DFT results

crystal  symmetry  case  method  remark  result
polar o-ZrO2 co-doped on the cation sublattice with Zn (3.12%) and W (3.12%)  -  0 GPa, one Zr30ZnWO64 quasirandom supercell, lowest of the unconstrained ferroelectric switching paths found, 32 formula units  DFT (LDA)  not checked against measurements  activation barrier for ferroelectric switching 20.1 meV per formula unit
WCl5 on an otherwise clean Pt(111) surface  -  molecularly adsorbed at 0.94 per nm²  r2SCAN+rVV10  this method missed its lab check; the program warned about an electronic state  E_ad (negative values indicate attraction to the surface) -2.95 eV
dissociation of adsorbed Ta(CH3)3Cl2 into adsorbed Ta(CH3)2Cl2 and CH3 on Si-terminated TaSi2(10-12) with 7.9 preadsorbed Cl atoms per nm²  -  simulation cell of 1.53 nm² in the surface plane  harmonic transition-state theory on optB88-vdW//rev-vdW-DF2  the same calculation in rev-vdW-DF2 missed its lab check on clean surfaces' barriers; the surface itself rearranges; the layer rearranges into a lower form than its reference; counts from the reactant's rearranged layer; the top may be too high, as its layer is in a higher form than the reactant's; may include a further rebuilding of the surface; DFT didn't follow the whole path; may be too fast, as any rise to the separated fragments isn't counted  200 °C forward rate constant, log10(k/s⁻¹) 1.6; 300 °C forward rate constant, log10(k/s⁻¹) 3.2; 400 °C forward rate constant, log10(k/s⁻¹) 4.4
ordered Ga0.125Al0.875N  Cm  iridium atom occupying an aluminum lattice site, ordered compound, not a random alloy, Wyckoff site 4b, 4 × N at d_avg = 1.89 Å  DD-RSH-CAM  -  q_max (stable charge states) 2 e; lowest charge state that is stable -3 e
a-InGaZnO4 (cooling rate 270 K/ps)  -  O atom (of a hydroxyl; neighbours In at 2.16 Å (which has 6 O), In at 2.25 Å (6 O), Zn at 2.26 Å (5 O), Zn at 2.45 Å (5 O); H at 0.969 Å; 0.97 Å from the defect) at interstitial H (charge +1; as a hydroxyl; nearest metals In at 2.5 Å, Zn at 2.5 Å, Zn at 2.7 Å, Zn at 2.7 Å and In at 2.7 Å), smeared by 1 eV, energy axis anchored to the peak position measured for ZnO  r2SCAN with half a core hole  not checked against measurements; a learned potential made the glass  absolute height of the 1st of 3 peaks in the oxygen K-edge absorption spectrum 1.14 Mb; O K-edge XAS peak cross-section (peak 2 of 3) 1.11 Mb; σ_peak (O K-edge XAS, peak 3 of 3) 0.45 Mb
B in-diffusion saddle point at the (100)-oriented W surface  -  B coverage 1.2 atoms/nm², between the most stable surface site and the most stable subsurface site up to 2.15 Å deep  rev-vdW-DF2  the saddle leads to a state with a displaced host atom  wavenumber ν̃ of the lower of two localised B modes across the path in a static lattice 306 1/cm; B vibrational frequency (higher of two transverse modes, frozen lattice) 601 1/cm
acetylacetone (enol) adsorbed on GaN(10-10), with one NH2 on each top Ga and one H on each top N  -  molecularly adsorbed at 1.01 per nm²  r2SCAN+rVV10  at best metastable, as a reacted form is lower in r2SCAN+rVV10  shortest H-bond distance r(H···O), surface N-H donor 2.23 Å; largest O-H bond length change upon adsorption -0.011 Å
uncovered (111) face of copper  -  band of the skeletal bend at CH bonded to two C and Cu (2 modes per cell) at the reacting site after the step RuCp2 → Ru(C5H5)* + C5H5*, lateral cell size 0.9 nm²  rev-vdW-DF2  such values missed their lab check in r2SCAN+rVV10; the product may have lower forms  harmonic freq. (intensity-weighted avg.) 573 1/cm
TS for gas-phase activation of H2O by RhCl3 via oxidative addition to form RhH(OH)Cl3  -  S = 1 pathway  ωB97X-D3(BJ)  -  d(O–H) of the breaking bond 1.68 Å; O-H Mayer bond order (breaking bond) 0.17; length of the developing rhodium–oxygen bond 1.95 Å; Mayer's bond order for the nascent rhodium-oxygen bond 0.83; length of the developing rhodium–hydrogen bond 1.53 Å; Mayer's bond order for the nascent rhodium-hydrogen bond 0.74
reaction SiH4* → SiH3* + H* on Si-terminated MnP-type RhSi(011) (axes b < a < c) precovered with 4.4 PF3 per nm²  -  simulation cell of 1.58 nm² in the surface plane  harmonic transition-state theory on rev-vdW-DF2  this method missed its lab check on clean surfaces' barriers; any barrier to entering the layer is left out; no saddle was found on the path  base-10 logarithm of the reaction probability per incident gas molecule at 300 °C, if not blocked by the layer -0.8
vanadium aluminum carbide (V2AlC)  P63/mmc  iridium at an interstitial site  optB86b-vdW on r2SCAN geometries  not checked against measurements  solution energy of Ir relative to bulk Ir 2.25 eV
ordered Mg0.75Cd0.25Te  P-43m  silver atom occupying a cadmium lattice site, chemically ordered alloy  DD-RSH-CAM  a charge may not be stable; a lower state may be missing; this method missed its lab check on levels  ZPL position for electron capture by a center of charge 0 2.64 eV; lattice reorganization energy λ (e⁻ capture, initial q = 0) 0.26 eV; average phonon energy ⟨ħω⟩ for electron trapping at a defect of charge 0 25 meV; S (Huang–Rhys, lower bound) for e⁻ capture at q = 0 10.4; classical energy barrier to non-radiative electron capture by the defect in charge state 0 5.38 eV; vertical emission energy for radiative electron capture by the 0 state 2.38 eV
interstitial H near the HfO2/Ge(001) interface  -  5.3 Å into the Ge from interface 2, the lower (001) face of Ge against HfO2, bonded to 2 Ge at charge +1, bonded to 1 Ge at charge -1, Fermi level at the VBM of Ge, against H2 molecules  hybrid DFT (HSE06)  one site in one model; not checked against measurements  E_f (q = 0) 1.69 eV; E_f (q = -1) 1.91 eV
Si dangling bond (backed by two O and one Si) with added OH near the interface of SiO2 on Si(001) (model 2)  -  0.9 Å deep in a-SiO2, measured from interface 1  DFT (r2SCAN)  one site in one model; the defect moves or rebonds away from this site; the site was built around H, so may be tight; a lower structure may be missing; not checked against measurements  passivation reaction energy (negative if exothermic) exchanging atoms with O2 molecules and H2 molecules at a Fermi level at mid-gap of Si -3.88 eV; energy of the passivation reaction consuming H2O and liberating 1/2 H2, for a Fermi level in the middle of the Si gap (negative values exothermic) -1.40 eV
antipolar orthorhombic (Pbca) Hf0.5Zr0.5O2 with Li on 6.25% of the cation sites and compensating vacancies on 4.69% of the O sites  -  stress-free, one quasi-random Hf15Zr15Li2O61 cell  DFT (PBEsol)  not checked against measurements  short lattice constant of the pseudocubic cell 4.993 Å; intermediate-length cell edge in the pseudocubic setting 5.097 Å; long-axis lattice parameter of the pseudocubic cell 5.216 Å
breaking of the silicon–silicon bond in Si(OH)3-Si(GeH3)3 (a molecular model of SiGe) by the HF2⁻ ion in water  -  3 additional explicit H₂O, etchant at 1 mol L⁻¹, associative reaction path  PBE0-D3(BJ)/SMD//B3LYP-D4  this method missed its lab check  reactant-complex free energy at 25 °C, referenced to the free reactants 3.5 kJ/mol; ΔG‡(TS1) vs. separated reactants (Si–F formation, 25 °C) 54.2 kJ/mol; G(first intermediate, adduct) − G(separated reactants) at 25 °C 27.1 kJ/mol; ΔG of the second intermediate vs. separated reactants (bond broken, new group bound to the center, 25 °C) 3.4 kJ/mol; TS3 Gibbs energy vs. free reactants (2 H transfers, 25 °C) 24.7 kJ/mol; product-complex free energy at 25 °C, referenced to the free reactants -74.1 kJ/mol
dimer-reconstructed diamond(100)-(2×1) capped with one H per dimer atom  -  etch step (*C)2(*CH)CH + HF(g) → (*C)2(*CH)CF + H2(g) (HF replacing H), periodic slab with a lateral area of 1.01 nm²  HSE06-D3(BJ)//r2SCAN+rVV10  not checked against measurements  adsorption energy of the pre-reaction complex (negative if exothermic) -0.14 eV; E_rxn (non-interacting products minus non-interacting reactants) 0.81 eV; energy change on forming the adsorbed products from the separated reactants 0.75 eV; desorption energy E_des of the volatile product 0.06 eV
[Ti(NO3)(H2O)5]2+ in water  -  pentagonal bipyramidal, doublet, ligand bound by 2 O; ligand, in any protonation state: nitrate  ωB97M-V/SMD//B3LYP-D4 with no outer waters  -  Ti-O(ligand) bond order (Wiberg) 0.34; min. Ti–O(aqua) Wiberg bond order (WBO) 0.35; maximum Ti–OH₂ Wiberg bond index 0.40
the reaction Ru(C2H5)Cl(CO)3* → Ru(C2H4)Cl(CO)3* + H* on Al/Ru-terminated RuAl(110)  -  -  r2SCAN+rVV10//rev-vdW-DF2  the same calculation in rev-vdW-DF2 missed its lab check; a ligand is bound by another atom than usual; the slab's lower magnetic state isn't used  forward activation barrier from the adsorbed reactant 1.45 eV
amorphous indium-zinc oxide (1:2 In:Zn)  -  Zn atom (bonded to 3 O; to 4 O without the defect; 3.69 Å from the defect) at an O vacancy holding one H (charge -1; as H on metal; the missing O was bonded to 4 Zn; nearest metals Zn at 1.7 Å, Zn at 1.8 Å, Zn at 2.3 Å, Zn at 3.2 Å and Zn at 3.4 Å)  HSE06 on r2SCAN geometries  such values missed their lab check; a learned potential made the glass; it may ionize in a larger cell; metals trap two of the electrons, and in HSE06 such forms are almost never as stable as charge +1; includes a lasting rearrangement of the glass  ⁶⁷Zn quadrupolar coupling constant C_Q 45.2 MHz
aqueous-phase oxidation of GaCl2(H2O)-PH2 (a model cluster for GaP) with H2O2 at the Ga-P bond  -  1 M etchant, +3 explicit H2O, multi-step oxidation  PBE0-D3(BJ)/SMD//B3LYP-D4  this method missed its lab check; includes the metal's uptake of water; the metal may hold too few waters  free energy of activation for step 1 (hydrogen transfer) relative to the separate reactants at 25 °C 46.1 kJ/mol; Gibbs free energy of Int-1 referenced to reactants at infinite separation, bond whole, no new group besides water on the metal, T = 25 °C 18.6 kJ/mol; ΔG(TS2) vs. separated reactants (Ga–O formation, 3 H transfers, 25 °C) 60.6 kJ/mol; free energy of intermediate 2, with the bond unbroken and a new non-aqua ligand on the metal centre, relative to the isolated reactants at 25 °C 20.6 kJ/mol; third-transition-state Gibbs energy measured from the separated reactants, for formation of the P-O bond, breaking of the Ga-P and O-O bonds and transfer of H, 25 °C 81.9 kJ/mol
SiO2(101) (α-cristobalite) with 4.9 Si-H per nm²  -  C atom (in C2H5O2; bonded to 3 H and C) of reacted acetic acid (turned into C2H5O2 (with H from the slab, on Si)), surface coverage 0.61 nm⁻²  PBEsol ΔSCF on r2SCAN+rVV10 geometries  its lab check passed, but had no case like this; other products may be lower  binding energy E_b of the carbon 1s level with respect to the vacuum level of the surface without adsorbates (calibrated to one measured line) 290.48 eV
4H-SiC (P63mc) with a substitutional Cd concentration of 1.3×10²¹/cm³ (2.78% of C lattice sites)  -  neutral dopants periodically arranged on hexagonal sites (4 Si neighbors, symmetry 3m), undoped lattice constants from r2SCAN, SOC omitted  HSE06 on r2SCAN geometries  not checked against measurements; another form is close in energy, and other methods may prefer it  calculated second-lowest minority-spin in-gap impurity band, mean energy above the VBM 2.31 eV; calculated lowest energy of the second-lowest minority-spin intragap impurity band above the VB edge 2.01 eV; calculated upper band edge of the second-lowest minority-spin defect band in the gap, relative to the valence band top 3.17 eV; filling of the second-lowest minority-spin impurity band in the gap 75 %; Cd weight of the second-lowest minority-spin in-gap impurity band 30 %; weight of the second-lowest minority-spin in-gap impurity band on the atoms neighboring Cd 31 %
surface reaction SiH2Cl2_ad → SiHCl2_ad + H_ad on Si-terminated WSi2(112) (tetragonal phase) in the presence of 12.9 coadsorbed O per nm²  -  simulation cell of 1.24 nm² in the surface plane  rev-vdW-DF2  this method missed its lab check on clean surfaces' barriers; the surface itself rearranges; the barrier may be too high, as the path starts above the reactants' lowest state; the layer rearranges into a higher form than its reference, and a lower one may exist; may include a further rebuilding of the surface  forward activation barrier from the adsorbed reactant 1.99 eV; activation barrier for the back reaction starting from separately adsorbed products 2.29 eV